First-principles data

Q: What does HSE06 hybrid DFT give for interstitial Rh in 4H-SiC (space group P63mc) (4H polytype, charge 0, spin 1/2, about C1 symmetry, nucleus: C with 4 Si at 1.81 to 2.03 Å and 1 Rh at 2.18 Å, 3.34 Å from the atom with the most spin)?
A: The principal ¹³C hyperfine value (smallest in size) is -0.58 MHz, the principal ¹³C hyperfine value (middle in size) is -1.95 MHz, the principal ¹³C hyperfine value (largest in size) is 9.84 MHz and the core-polarization part of the isotropic ¹³C hyperfine coupling is -3.98 MHz.